Calculated properties

* interstitial C at the Σ27 35.4° asymmetric GB (1 -4 1)/(-11 -4 5) in fcc Cu, position 22 in the MLIP stability order of 65 sites (most stable = 1), coverage of 1.23 solute atoms per nm²: r2SCAN smallest distance between an carbon atom and any copper atom 1.91 angstrom, Bader charge of the C solute -1.01 e, volume of the Voronoi polyhedron around the C solute 7.8 Å^3